DFT results

Ga vacancy near the Al₂O₃/In₀.₅Ga₀.₅As(110) interface, 1.0 Å into the In0.5Ga0.5As from interface 1, the upper (110) face of In0.5Ga0.5As against Al2O3, at a site bonded to 3 As + 1 O by DFT-r2SCAN (remark: one site in one model; shallow levels aren't counted; the defect moves or rebonds away from this site; includes a wider rearrangement of the stack) -> q(EF = E_VBM), In₀.₅Ga₀.₅As 1 e, charge state with the lowest formation energy for EF at the CBM of In₀.₅Ga₀.₅As -1 e
indium arsenide (InAs) in F4̄3m, under a constant hydrostatic pressure of 4 GPa, in tension along [111], other stresses relaxed, stress and strain counted from the hydrostatic state by DFT-r2SCAN -> transverse strain ε⊥ orthogonal to [11̄0] and the load under an applied tensile strain of 25% -3.2 %
amorphous In-Zn oxide (In:Zn = 1:2), Zn atom (bonded to 4 O; 2.88 Å from the defect) at interstitial H (charge +1; as a hydroxyl; nearest metals Zn at 2.4 Å, Zn at 2.4 Å, Zn at 2.5 Å, Zn at 2.6 Å and In at 2.6 Å) by HSE06 on r²SCAN geometries (remark: such values missed their lab check; a learned potential made the glass) -> ⁶⁷Zn NMR quadrupolar coupling parameter C_Q 26.8 MHz
a Ga dangling bond (backed by three N) with added F near the interface of Si3N4 on the polar faces of Al0.25Ga0.75N, 0.6 Å into the Al0.25Ga0.75N from interface 1, the metal face, (0001), of Al0.25Ga0.75N against Si3N4 by DFT-HSE06 (remark: one site in one model; shallow levels aren't counted; a lower structure may be missing; the passivant also bonds to other atoms; the carrier is trapped on other atoms nearby) -> q(EF = E_VBM), Al₀.₂₅Ga₀.₇₅N 2 e, charge state with the lowest formation energy for EF at the CBM of Al₀.₂₅Ga₀.₇₅N 0.00 e
interstitially incorporated Y in amorphous W₂C, relaxed from the largest voids, mean over sites by PBEsol on r²SCAN geometries (remark: not checked against measurements; a learned potential made the glass) -> solution energy referenced to bulk Y 0.16 eV
anatase TiO₂ in I4₁/amd, vanadium on the Ti site, charge -1, spin 1, about C2v symmetry, nucleus: O with 2 Ti at 1.88 to 1.95 Å and 1 V at 1.97 Å, 1.97 Å from the atom with the most spin, mean of 2 alike by r²SCAN on HSE06 geometries -> spin density integrated over the atom's Voronoi cell -0.004 electrons
Si(001)-(2×1) surface terminated with hydrogen except at the reaction site, band of the antisymmetric Ge-H stretch of GeH3 bonded to Ge (2 modes per cell) at the reacting site after the step Ge2H6(g) → Ge2H5* + H* (at the two atoms of one dimer (bare Si and bare Ge)), 2.4 nm² cell by r²SCAN+rVV10 (remark: not checked against measurements; the product may have lower forms) -> IR intensity per cell with the field normal to the surface 81 km/mol
wurtzite GaN in P63mc, Be on Ga's site next to Mn on Ga's site, charge +1, spin 1, about Cs symmetry, nucleus: Ga with 4 N at 1.93 to 2.03 Å, 3.22 Å from the atom with the most spin, mean of 2 alike by DD-PBE0 on HSE06 geometries (remark: the isotropic part lacks core polarization) -> ⁶⁹Ga isotropic hyperfine coupling 21.0 MHz, anisotropic part (A∥ − a_iso)/2 of the ⁶⁹Ga hyperfine interaction 1.48 MHz
amorphous 2:1:3 indium-gallium-zinc oxide, O atom (bonded to 1 In and 3 Zn at 1.93 to 2.22 Å), defect-free, quenched sample 5 by LAK on r²SCAN geometries (remark: such values missed their lab check; a learned potential made the glass) -> ¹⁷O quadrupolar coupling constant C_Q -1.55 MHz
ordered Hf₀.₅Zr₀.₅O₂ in Pc, Mg–Ti complex (Mg_Hf–Ti_Hf), polar orthorhombic phase, Hf and Zr in alternate (001) planes, charge -1, spin 1/2, about C1 symmetry, nucleus: Zr with 7 O at 2.03 to 2.29 Å, 2.29 Å from the atom with the most spin by r²SCAN on HSE06 geometries (remark: this charge is never the stable one) -> CQ(⁹¹Zr) -40.6 MHz, spin density integrated over the atom's Voronoi cell -0.011 electrons
HF₂⁻ attack on a WO₂(OH)-OWO₂OH cluster representing WO₃ with W–O bond rupture in aqueous medium, 6 further explicit waters, etchant at 1 mol/L, a path on which the metal first binds the new group by r²SCAN-D4/SMD//B3LYP-D4 (remark: this method missed its lab check; includes the metal's uptake of water; the metal may hold too few waters; forms with a further bridge, which can be much lower, were left out) -> ΔGPC relative to isolated reactants (T = 25 °C) -82.2 kJ/mol
restructured amorphous SiO₂ surface bearing OH groups following uptake of 5.5 HCl per nm², removal of one surface atom as SiCl4(g), 1.45 nm² cell by RPBE//r²SCAN+rVV10 (remark: not checked against measurements; a rebuilt layer, which a real surface needn't reach; an upper bound; one patch of a glass that a learned potential made) -> ΔE_removal at the most favorable site found, with any ligands drawn from the surface 0.36 eV